DFT results

Calculations on (Zn, Hf)-codoped w-AlN with Zn on 4.17% and Hf on 4.17% of cation sites (fully relaxed, single Al$_{44}$Zn$_2$Hf$_2$N$_{48}$ SQS, single domain) with PBEsol (remark: the same calculation in r2SCAN+rVV10 missed its lab check) yield a piezo coefficient d33 of 7.3 pm/V, a piezo coefficient d31 of -3.0 pm/V, a piezo coefficient d15 of -3.3 pm/V and a d33,f (clamped film, along c) of 5.25 pm/V.